Relaxed structures from a DFT study of Re on Si's site at the perfect 60° dislocation in Si (Fd-3m)

They can include metastable forms and reference structures, such as a clean host or a free molecule. Learned potentials proposed many of the starting structures, and made any amorphous part.

The defect in the dipole's cell (ReSi575, charge -1), relaxed in r2SCAN:
576
Lattice="18.2425 -18.9558 -1.0481 21.6862 18.9558 0.6063 0 0 15.3992" pbc="T T T"
Si 26.205 0.579 -0.177
Si 17.626 -2.767 -0.054
Si 24.003 -0.295 -0.077
Si 19.81 -16.197 0
Si 22.099 -15.398 0.018
Si 15.475 -3.612 0.008
Si 22.155 -3.509 -0.018
Si 24.373 -2.666 0.017
Si 15.446 -15.43 0.052
Si 15.622 -13.078 0.119
Si 22.269 -13.028 0.068
Si 24.544 -12.263 0.113
Si 17.832 -12.244 0.079
Si 17.891 -9.882 0.1
Si 24.595 -9.866 0.113
Si 20.105 -9.068 0.081
Si 13.476 -6.875 0.138
Si 20.067 -6.699 0.054
Si 26.845 -6.631 0.135
Si 15.622 -5.973 0.084
Si 22.283 -5.886 0.058
Si 29.102 -3.28 0.14
Si 11.301 -3.18 0.14
Si 13.485 -9.209 0.164
Si 26.85 -9.061 0.176
Si 29.094 -5.739 0.197
Si 11.276 -9.986 0.318
Si 10.895 -0.932 0.332
Si 31.522 -2.621 0.368
Si 9.127 -6.146 0.471
Si 38.787 -0.421 0.505
Si 32.087 -0.284 0.472
Si 34.41 0.414 0.531
Si 6.913 -6.792 0.59
Si 9.146 -3.86 0.582
Si 4.992 -2.748 0.747
Si 34.9 2.748 0.7
Re 28.135 2.21 0.768
Si 30.275 3.486 0.775
Si 32.889 6.633 0.853
Si 5.434 -0.411 0.963
Si 7.71 0.309 1.036
Si 1.139 0.415 0.965
Si 30.668 5.844 0.952
Si 8.398 2.621 1.133
Si 28.598 9.858 1.117
Si 10.843 3.292 1.346
Si 10.841 5.747 1.301
Si 26.457 6.776 1.31
Si 13.087 9.066 1.322
Si 26.406 9.103 1.281
Si 24.306 13.062 1.335
Si 17.681 5.913 1.439
Si 24.289 5.956 1.411
Si 13.095 6.638 1.367
Si 19.893 6.71 1.435
Si 19.839 9.074 1.401
Si 15.344 9.865 1.379
Si 22.05 9.878 1.371
Si 22.097 12.237 1.39
Si 15.39 12.261 1.377
Si 17.665 13.024 1.413
Si 24.459 15.415 1.409
Si 15.631 2.725 1.503
Si 17.841 3.547 1.523
Si 17.83 15.393 1.46
Si 20.116 16.191 1.47
Si 22.301 2.76 1.564
Si 24.433 3.615 1.555
Si 13.979 -0.462 1.679
Si 20.552 -0.404 1.74
Si 16.119 0.386 1.671
Si 22.726 0.424 1.767
Si 18.741 -15.395 1.935
Si 18.766 -3.562 1.885
Si 14.375 -2.816 1.926
Si 20.951 -2.75 1.879
Si 27.27 -0.17 1.915
Si 16.498 -16.231 1.951
Si 18.922 -13.033 1.992
Si 14.56 -12.255 2.047
Si 21.163 -12.229 1.992
Si 21.223 -9.858 2.005
Si 16.788 -9.095 2.027
Si 23.463 -9.061 2.026
Si 16.739 -6.743 2.007
Si 23.437 -6.673 1.994
Si 18.923 -5.922 1.968
Si 25.677 -5.845 2.041
Si 12.363 -3.921 2.041
Si 25.584 -3.444 1.968
Si 27.837 -2.533 2.011
Si 14.602 -9.924 2.081
Si 27.975 -9.913 2.118
Si 30.23 -6.608 2.145
Si 12.424 -6.207 2.113
Si 10.212 -9.204 2.278
Si 10.22 -6.897 2.349
Si 32.522 -5.875 2.252
Si 32.646 -3.488 2.288
Si 34.99 -2.757 2.347
Si 29.261 0.951 2.271
Si 35.483 -0.423 2.425
Si 37.756 0.386 2.442
Si 5.866 -5.966 2.536
Si 8.126 -2.953 2.541
Si 31.502 0.71 2.548
Si 5.939 -3.639 2.64
Si 33.883 3.646 2.615
Si 31.648 3.027 2.654
Si 34.039 5.958 2.745
Si 10.847 -0.904 2.777
Si 2.185 -0.395 2.89
Si 4.475 0.407 2.93
Si 27.658 3.433 2.936
Si 29.676 6.747 2.903
Si 8.568 -0.671 2.957
Si 4.948 2.745 2.989
Si 29.68 9.063 2.997
Si 7.297 3.468 3.06
Si 27.565 5.821 3.137
Si 7.418 5.861 3.094
Si 9.708 6.604 3.203
Si 11.964 9.911 3.229
Si 25.315 9.922 3.195
Si 25.348 12.251 3.243
Si 12.151 2.623 3.327
Si 14.287 5.878 3.312
Si 23.186 6.744 3.328
Si 16.483 9.073 3.314
Si 23.134 9.093 3.294
Si 18.722 9.862 3.326
Si 18.773 12.231 3.335
Si 21.014 13.031 3.326
Si 14.399 3.494 3.391
Si 21.006 5.922 3.371
Si 16.522 6.692 3.351
Si 21.189 15.392 3.384
Si 23.433 16.222 3.361
Si 12.69 0.302 3.506
Si 18.989 2.751 3.479
Si 25.531 2.797 3.484
Si 21.167 3.563 3.467
Si 17.227 -0.421 3.64
Si 19.39 0.404 3.637
Si 23.859 -0.407 3.734
Si 19.811 -16.193 3.848
Si 22.108 -3.56 3.826
Si 11.221 -3.01 3.85
Si 17.639 -2.766 3.8
Si 25.994 0.469 3.761
Si 15.428 -15.428 3.875
Si 22.096 -15.391 3.864
Si 22.267 -13.024 3.916
Si 17.827 -12.252 3.924
Si 17.88 -9.892 3.946
Si 20.094 -9.085 3.927
Si 20.047 -6.721 3.898
Si 15.638 -5.959 3.937
Si 22.259 -5.924 3.904
Si 15.492 -3.603 3.852
Si 24.318 -2.741 3.857
Si 15.614 -13.076 3.953
Si 24.543 -12.259 3.959
Si 24.594 -9.864 3.959
Si 13.532 -9.188 4.041
Si 26.852 -9.065 4.023
Si 13.508 -6.877 4.04
Si 26.849 -6.637 3.984
Si 29.1 -5.744 4.044
Si 29.1 -3.284 3.996
Si 11.325 -9.917 4.175
Si 31.543 -2.658 4.221
Si 9.133 -6.115 4.3
Si 6.92 -6.784 4.42
Si 9.136 -3.813 4.4
Si 32.271 -0.379 4.395
Si 38.795 -0.426 4.359
Si 34.526 0.393 4.394
Si 34.873 2.748 4.512
Si 5.016 -2.747 4.613
Si 30.746 3.771 4.717
Si 32.991 6.731 4.711
Si 1.126 0.42 4.808
Si 30.774 6.069 4.812
Si 5.532 -0.421 4.854
Si 28.596 9.858 4.942
Si 7.878 0.29 4.973
Si 8.431 2.628 4.995
Si 26.451 6.76 5.021
Si 28.633 2.926 5.085
Si 26.405 9.092 5.065
Si 10.861 3.3 5.207
Si 10.848 5.751 5.156
Si 24.292 5.939 5.24
Si 13.101 6.638 5.219
Si 13.09 9.065 5.173
Si 15.348 9.861 5.233
Si 22.045 9.887 5.225
Si 22.096 12.246 5.245
Si 15.395 12.254 5.232
Si 24.309 13.066 5.19
Si 17.672 5.911 5.293
Si 19.884 6.711 5.289
Si 19.835 9.077 5.254
Si 17.668 13.018 5.266
Si 17.837 15.384 5.313
Si 24.473 15.421 5.271
Si 20.118 16.187 5.32
Si 15.611 2.726 5.354
Si 22.277 2.751 5.409
Si 17.823 3.543 5.382
Si 24.414 3.59 5.372
Si 13.845 -0.502 5.502
Si 16.011 0.377 5.507
Si 20.528 -0.415 5.587
Si 22.681 0.41 5.597
Si 18.762 -3.572 5.74
Si 20.943 -2.761 5.731
Si 27.214 -0.331 5.701
Si 16.489 -16.225 5.788
Si 18.735 -15.4 5.78
Si 18.916 -13.039 5.842
Si 21.158 -12.239 5.844
Si 23.414 -6.704 5.844
Si 18.928 -5.93 5.82
Si 12.294 -3.74 5.806
Si 25.537 -3.508 5.813
Si 14.38 -2.812 5.764
Si 14.582 -12.276 5.906
Si 14.622 -9.95 5.942
Si 21.212 -9.871 5.855
Si 16.795 -9.096 5.88
Si 23.452 -9.083 5.877
Si 16.744 -6.742 5.859
Si 12.385 -6.066 5.93
Si 25.649 -5.889 5.887
Si 27.784 -2.639 5.874
Si 27.975 -9.912 5.968
Si 30.234 -6.609 5.995
Si 10.233 -9.151 6.124
Si 32.528 -5.882 6.109
Si 10.219 -6.848 6.191
Si 32.657 -3.498 6.152
Si 35.004 -2.76 6.201
Si 35.537 -0.432 6.307
Si 37.792 0.384 6.311
Si 31.377 0.65 6.266
Si 29.086 0.893 6.312
Si 5.886 -5.967 6.382
Si 8.191 -2.955 6.41
Si 5.987 -3.634 6.498
Si 33.982 3.624 6.5
Si 31.793 2.946 6.577
Si 34.061 5.95 6.603
Si 2.158 -0.39 6.726
Si 4.431 0.418 6.743
Si 4.941 2.751 6.832
Si 29.698 6.842 6.767
Si 29.693 9.141 6.845
Si 8.772 -0.728 6.911
Si 7.293 3.482 6.901
Si 27.559 3.856 6.935
Si 7.415 5.87 6.94
Si 27.497 6.144 6.982
Si 25.334 9.891 7.02
Si 9.707 6.609 7.051
Si 23.142 9.087 7.137
Si 11.965 9.91 7.078
Si 25.367 12.233 7.08
Si 12.159 2.596 7.192
Si 14.287 5.871 7.169
Si 21.013 5.918 7.217
Si 16.522 6.688 7.208
Si 23.197 6.736 7.165
Si 16.483 9.069 7.169
Si 18.721 9.859 7.181
Si 18.771 12.228 7.191
Si 21.01 13.031 7.181
Si 21.18 15.392 7.238
Si 23.418 16.226 7.206
Si 18.987 2.75 7.332
Si 25.547 2.797 7.276
Si 14.404 3.486 7.255
Si 21.166 3.558 7.32
Si 12.762 0.281 7.435
Si 17.211 -0.418 7.462
Si 23.814 -0.399 7.549
Si 19.381 0.402 7.478
Si 25.951 0.448 7.525
Si 17.629 -2.759 7.646
Si 19.804 -16.197 7.703
Si 15.475 -15.43 7.746
Si 22.094 -15.4 7.719
Si 15.48 -3.596 7.708
Si 22.107 -3.557 7.678
Si 24.314 -2.735 7.704
Si 15.628 -13.079 7.818
Si 22.265 -13.031 7.769
Si 24.541 -12.268 7.814
Si 17.834 -12.249 7.779
Si 17.886 -9.889 7.799
Si 24.59 -9.872 7.813
Si 20.097 -9.083 7.78
Si 13.5 -6.831 7.837
Si 20.048 -6.72 7.753
Si 26.842 -6.645 7.833
Si 15.641 -5.948 7.784
Si 22.259 -5.922 7.756
Si 29.096 -3.305 7.848
Si 11.304 -3.176 7.839
Si 13.538 -9.149 7.861
Si 26.848 -9.071 7.875
Si 29.098 -5.756 7.896
Si 11.339 -9.879 8.02
Si 10.897 -0.928 8.031
Si 31.538 -2.633 8.061
Si 9.13 -6.141 8.167
Si 38.808 -0.423 8.24
Si 32.218 -0.321 8.188
Si 34.499 0.398 8.228
Si 6.915 -6.782 8.283
Si 9.149 -3.856 8.279
Si 4.994 -2.752 8.444
Si 34.945 2.735 8.391
Si 30.804 3.853 8.531
Si 33.022 6.772 8.553
Si 5.431 -0.413 8.662
Si 7.708 0.307 8.734
Si 1.151 0.412 8.684
Si 30.806 6.136 8.654
Si 29.052 0.92 8.791
Si 8.396 2.62 8.833
Si 28.637 3.172 8.827
Si 28.597 9.87 8.808
Si 26.426 6.844 8.946
Si 10.842 3.291 9.048
Si 10.841 5.746 9.002
Si 13.088 9.061 9.023
Si 26.391 9.153 8.952
Si 24.31 13.058 9.023
Si 17.687 5.915 9.147
Si 24.296 5.943 9.088
Si 13.095 6.635 9.068
Si 19.9 6.71 9.142
Si 19.844 9.074 9.105
Si 15.347 9.858 9.086
Si 22.056 9.878 9.074
Si 22.1 12.238 9.092
Si 15.396 12.25 9.089
Si 17.669 13.019 9.122
Si 24.46 15.412 9.104
Si 15.642 2.731 9.219
Si 24.454 3.59 9.199
Si 17.837 15.387 9.176
Si 20.121 16.191 9.18
Si 22.308 2.756 9.257
Si 17.857 3.551 9.25
Si 13.985 -0.452 9.388
Si 20.536 -0.407 9.445
Si 27.197 -0.28 9.443
Si 16.126 0.393 9.387
Si 22.706 0.414 9.461
Si 18.736 -15.399 9.642
Si 18.762 -3.563 9.588
Si 14.384 -2.803 9.631
Si 20.946 -2.754 9.583
Si 16.494 -16.234 9.664
Si 18.915 -13.038 9.698
Si 21.157 -12.236 9.696
Si 21.214 -9.866 9.707
Si 16.793 -9.095 9.73
Si 23.454 -9.075 9.728
Si 16.74 -6.74 9.71
Si 23.421 -6.693 9.694
Si 18.924 -5.924 9.67
Si 25.656 -5.874 9.734
Si 12.371 -3.902 9.744
Si 25.549 -3.486 9.659
Si 27.792 -2.597 9.705
Si 14.569 -12.259 9.752
Si 14.61 -9.922 9.783
Si 27.972 -9.917 9.819
Si 30.23 -6.62 9.845
Si 12.44 -6.184 9.815
Si 10.24 -9.156 9.984
Si 32.518 -5.875 9.956
Si 32.634 -3.487 9.996
Si 31.14 0.722 9.987
Si 10.234 -6.858 10.053
Si 34.979 -2.755 10.053
Si 5.87 -5.965 10.237
Si 8.128 -2.952 10.241
Si 35.461 -0.42 10.169
Si 37.742 0.385 10.168
Si 5.942 -3.639 10.339
Si 33.963 3.617 10.329
Si 31.764 2.95 10.398
Si 10.848 -0.897 10.476
Si 34.051 5.948 10.451
Si 2.192 -0.402 10.604
Si 4.479 0.403 10.637
Si 29.723 6.842 10.63
Si 8.569 -0.67 10.656
Si 4.944 2.744 10.691
Si 29.701 9.141 10.705
Si 7.293 3.466 10.76
Si 27.615 3.818 10.782
Si 7.415 5.859 10.795
Si 27.536 6.117 10.844
Si 9.706 6.602 10.903
Si 11.963 9.904 10.928
Si 25.315 9.939 10.89
Si 25.348 12.263 10.939
Si 12.151 2.627 11.03
Si 14.289 5.879 11.015
Si 23.212 6.726 11.026
Si 16.486 9.071 11.02
Si 23.147 9.082 10.992
Si 18.726 9.86 11.03
Si 18.778 12.228 11.042
Si 21.019 13.03 11.03
Si 25.592 2.809 11.12
Si 14.4 3.496 11.097
Si 21.029 5.919 11.075
Si 16.526 6.692 11.057
Si 21.192 15.39 11.092
Si 23.439 16.214 11.064
Si 12.689 0.307 11.21
Si 19.05 2.759 11.201
Si 21.251 3.566 11.203
Si 17.253 -0.41 11.355
Si 23.927 -0.371 11.399
Si 19.427 0.412 11.363
Si 26.09 0.489 11.359
Si 22.123 -3.54 11.529
Si 17.65 -2.756 11.507
Si 19.807 -16.196 11.555
Si 15.427 -15.434 11.596
Si 22.093 -15.393 11.568
Si 22.265 -13.026 11.618
Si 17.823 -12.252 11.631
Si 20.095 -9.08 11.631
Si 20.053 -6.712 11.601
Si 15.647 -5.949 11.641
Si 22.267 -5.91 11.606
Si 15.501 -3.593 11.556
Si 11.225 -2.998 11.554
Si 24.337 -2.719 11.556
Si 15.608 -13.08 11.664
Si 24.54 -12.262 11.661
Si 17.881 -9.89 11.652
Si 24.59 -9.867 11.661
Si 13.547 -9.175 11.742
Si 26.846 -9.067 11.724
Si 13.519 -6.865 11.743
Si 26.839 -6.64 11.683
Si 29.091 -5.759 11.737
Si 29.086 -3.314 11.683
Si 11.343 -9.895 11.877
Si 31.49 -2.627 11.897
Si 9.142 -6.099 12.009
Si 31.957 -0.275 11.978
Si 6.929 -6.76 12.131
Si 9.139 -3.8 12.105
Si 38.782 -0.424 12.077
Si 34.328 0.415 12.052
Si 5.019 -2.75 12.314
Si 34.875 2.735 12.25
Si 30.849 3.812 12.391
Si 33.014 6.756 12.411
Si 1.119 0.417 12.518
Si 30.803 6.102 12.521
Si 5.539 -0.424 12.557
Si 28.701 3.094 12.648
Si 7.882 0.289 12.675
Si 8.43 2.627 12.694
Si 28.611 9.887 12.664
Si 26.44 6.877 12.775
Si 26.402 9.18 12.793
Si 10.857 3.301 12.906
Si 10.847 5.752 12.857
Si 24.332 5.944 12.948
Si 13.099 6.64 12.919
Si 13.089 9.066 12.875
Si 15.345 9.865 12.934
Si 22.055 9.878 12.924
Si 22.102 12.238 12.944
Si 15.391 12.26 12.935
Si 24.315 13.057 12.898
Si 17.682 5.909 12.994
Si 19.897 6.707 12.991
Si 19.842 9.071 12.955
Si 17.666 13.022 12.967
Si 17.828 15.389 13.018
Si 24.478 15.413 12.975
Si 20.112 16.189 13.024
Si 15.622 2.728 13.053
Si 17.84 3.541 13.081
Si 24.642 3.604 13.124
Si 13.85 -0.5 13.203
Si 16.018 0.379 13.21
Si 22.447 2.78 13.151
Si 20.628 -0.381 13.301
Si 27.268 -0.29 13.307
Si 22.819 0.437 13.331
Si 18.784 -3.554 13.445
Si 20.972 -2.736 13.438
Si 16.481 -16.228 13.503
Si 18.731 -15.4 13.487
Si 18.915 -13.038 13.545
Si 21.158 -12.234 13.545
Si 23.426 -6.686 13.545
Si 18.937 -5.917 13.524
Si 12.298 -3.736 13.508
Si 25.564 -3.47 13.516
Si 14.384 -2.809 13.466
Si 14.563 -12.283 13.613
Si 14.616 -9.957 13.648
Si 21.217 -9.863 13.557
Si 16.791 -9.094 13.585
Si 23.456 -9.071 13.578
Si 16.751 -6.737 13.563
Si 12.392 -6.061 13.633
Si 25.659 -5.861 13.588
Si 27.811 -2.602 13.55
Si 27.973 -9.908 13.669
Si 30.227 -6.602 13.695
Si 10.249 -9.138 13.828
Si 32.515 -5.857 13.8
Si 32.627 -3.462 13.834
Si 10.229 -6.838 13.898
Si 34.973 -2.746 13.894
Si 35.406 -0.403 13.969
Si 37.713 0.392 13.996
Si 31.167 0.711 13.969
Si 28.885 1.194 14.026
Si 5.886 -5.963 14.094
Si 8.189 -2.953 14.115
Si 5.986 -3.632 14.205
Si 33.919 3.615 14.211
Si 31.719 2.948 14.333
Si 34.038 5.933 14.314
Si 2.166 -0.394 14.424
Si 4.436 0.418 14.442
Si 4.945 2.75 14.532
Si 29.739 6.861 14.497
Si 8.772 -0.728 14.615
Si 7.295 3.483 14.601
Si 27.83 3.982 14.59
Si 7.416 5.871 14.64
Si 29.721 9.156 14.558
Si 27.528 6.226 14.702
Si 9.706 6.612 14.752
Si 23.147 9.082 14.839
Si 11.962 9.916 14.779
Si 25.335 9.897 14.765
Si 25.368 12.237 14.803
Si 12.156 2.595 14.886
Si 14.398 3.485 14.946
Si 14.286 5.872 14.866
Si 21.025 5.916 14.918
Si 16.521 6.689 14.903
Si 23.21 6.731 14.87
Si 16.482 9.069 14.865
Si 18.721 9.859 14.877
Si 18.772 12.227 14.887
Si 21.011 13.028 14.876
Si 21.182 15.388 14.934
Si 23.42 16.223 14.906
Si 19.017 2.749 15.019
Si 21.206 3.556 15.01
Si 12.756 0.279 15.131
Si 17.229 -0.421 15.155
Si 19.409 0.401 15.17
Si 25.761 2.907 15.159
